a Si dangling bond (backed by three O) with added F near the interface of SiO2 on Si(001) (model 3), 3.6 Å into the amorphous SiO2 from interface 2
functional: r2SCAN meta-GGA
remark: one site in one model; the site was built around H, so may be tight; a lower structure may be missing; not checked against measurements
binding energy (positive if bound) relative to interstitial F 5.2 Å into the amorphous SiO2 (Fermi level at the VBM of Si): 4.08 eV
binding energy (positive if bound) relative to interstitial F 5.2 Å into the amorphous SiO2 (Fermi level at mid-gap of Si): 3.71 eV
binding energy (positive if bound) relative to interstitial F 5.2 Å into the amorphous SiO2 (Fermi level at the CBM of Si): 3.33 eV